Computed values

According to DFT-PBEsol, a neutral In-on-Bi antisite (site 1 of 2) in Ni2InBi in P-6m2 (36-atom cell, from the pure elements) has a formation enthalpy of -0.4 eV. At the PET-MAD-S 1.6 (machine-learned potential) level, a neutral Y vacancy in LaYAl2 in Fm-3m (32-atom cell, from the pure elements) shows a formation enthalpy of 2.5 eV. According to DFT-PBEsol, neutral H_{i} in barium silver nitride Ba6AgN in R-3 (relative to the pure elements, supercell of 32 atoms) has a formation enthalpy of -0.7 eV. According to DFT-HSE06, a neutral N interstitial in Cr5S8 in C2/m (26-atom cell, Cr-rich) (remark: not the ground state; doubtful: it includes the strain energy of another functional's geometry) has a formation enthalpy of 2.2 eV. At the DFT-r2SCAN level, neutral V_{Te} (next to 6 In) in ordered In0.5Ga0.5S0.25Te0.75 in R3m (relative to the pure elements, supercell of 32 atoms) (remark: doubtful) shows a formation enthalpy of 1.6 eV. According to DFT-r2SCAN, neutral V_{Zr} (site 1 of 3) in zirconium titanium carbide Zr6TiC7 in R-3m (relative to the pure elements, supercell of 42 atoms) has a formation enthalpy of 9.6 eV. At the r²SCAN+SOC level, neutral V_{Cu} in CoCuSnBi intermetallic in P3m1 (relative to the pure elements, supercell of 36 atoms) (remark: doubtful: it includes the strain energy of another functional's geometry) shows a formation enthalpy of 0.3 eV. According to DFT-r2SCAN, neutral V_{Ba} in Ba2SnBi2 intermetallic in P4/mbm (relative to the pure elements, supercell of 30 atoms) (remark: doubtful) has a formation enthalpy of 2.7 eV. At the DFT-PBEsol level, a neutral Sn vacancy in Pd5AgSn3 in P63/mcm (36-atom cell, from the pure elements) shows a formation enthalpy of 1.8 eV. At the DFT-PBEsol level, a neutral Cu vacancy in Sr3Cu2Fe2As4 in P-3m1 (33-atom cell, from the pure elements) shows a formation enthalpy of 0.5 eV. At the DFT (LDA) level, neutral H_{i} in Zn3STe2 in P63mc (relative to the pure elements, supercell of 36 atoms) (remark: doubtful: it includes the strain energy of another functional's geometry) shows a formation enthalpy of 0.9 eV. According to PET-MAD-S 1.6 (machine-learned potential), neutral V_{Bi} (site 1 of 4) in CaLa2Bi9 intermetallic in P4/mmm (relative to the pure elements, supercell of 24 atoms) has a formation enthalpy of -0.1 eV. According to DFT-HSE06, a neutral N interstitial in Ti5Ru4Cu in P4/m (30-atom cell, from the pure elements) (remark: doubtful: it includes the strain energy of another functional's geometry) has a formation enthalpy of -1.2 eV. At the DFT-PBEsol level, neutral Cs_{K} in ordered Cs1.5K0.5S in P-4m2 (relative to the pure elements, supercell of 24 atoms) shows a formation enthalpy of -0.1 eV. At the PET-OMat-S (machine-learned potential) level, neutral Sb_{Ni} (12-fold site) in manganese nickel antimonide MnNi5Sb in P4/mmm (relative to the pure elements, supercell of 28 atoms) shows a formation enthalpy of 0.6 eV. According to DFT-PBEsol, neutral Vac_{Ta} (site 2 of 5) in Ta5VCN5 in P3m1 (relative to the pure elements, supercell of 48 atoms) has a formation enthalpy of 3.9 eV. At the PET-OMat-S (machine-learned potential) level, neutral V_{Sb} in hafnium nickel antimonide HfNi6Sb in P4/mmm (relative to the pure elements, supercell of 32 atoms) shows a formation enthalpy of 2.3 eV. At the DFT-PBEsol level, neutral V_{Te} in Y8Si3Te3Se in R-3m (relative to the pure elements, supercell of 30 atoms) shows a formation enthalpy of 3.8 eV. According to DFT-PBEsol, neutral O_{i} in ordered Hf2Se0.5S0.5 in P-6m2 (relative to the pure elements, supercell of 24 atoms) has a formation enthalpy of -4.9 eV. According to r²SCAN-L, neutral V_{Nb} (site 2 of 6) in niobium telluride Nb3Te5 in P1 (Te-rich environment, 32 atoms per supercell) (remark: doubtful: it includes the strain energy of another functional's geometry) has a formation enthalpy of -1.7 eV. According to DFT-HSE06, a neutral Co vacancy in Ru5Co in R32 (24-atom cell, Ru-rich) (remark: doubtful: it includes the strain energy of another functional's geometry) has a formation enthalpy of 2.8 eV. At the DFT-HSE06 level, a neutral La vacancy in SrLaTi2O6 in I-42m (40-atom cell, from the pure elements) (remark: doubtful: it includes the strain energy of another functional's geometry) shows a formation enthalpy of 2.3 eV. According to MS-B86bl, neutral V_{Se} in Ba2CdSe2F2 in P-4m2 (relative to the pure elements, supercell of 28 atoms) (remark: doubtful: it includes the strain energy of another functional's geometry) has a formation enthalpy of 2.8 eV. According to DFT (LDA), neutral V_{Ir} (next to 10 Ir and 2 Zn) in Ir7Zn intermetallic in Fm-3m (Zn-rich environment, 32 atoms per supercell) (remark: doubtful: it includes the strain energy of another functional's geometry) has a formation enthalpy of 2.8 eV.